Simulation summary

crystal	symmetry	system	theory	remark	minimum Griffith mode-I fracture toughness over crack-front directions [MPa m^0.5]	maximum Griffith mode-I fracture toughness over crack-front directions [MPa m^0.5]
NbLiO3	R3c	cleavage along the (10-11) plane, LiNbO3-type structure	r2SCAN	this method missed its lab check; may depend on the slab's thickness; the slab may have begun to change phase, so it may depend on the thickness; leaves out plastic flow and lattice trapping	0.63	0.64
InP	F-43m	cleavage along the (100) plane	r2SCAN	this method missed its lab check; the clean faces are a reconstruction, which may need heat to form; may depend on the slab's thickness; leaves out plastic flow and lattice trapping	0.413	0.424
ZrO2	P4_2/nmc	cleavage along the (101) plane, tetragonal structure	r2SCAN	this method missed its lab check; leaves out plastic flow and lattice trapping	0.67	0.70
ZrN	Fm-3m	cleavage along the (110) plane	r2SCAN	this method missed its lab check; r2SCAN probably overstates the clean faces' magnetism; leaves out plastic flow and lattice trapping	1.33	1.40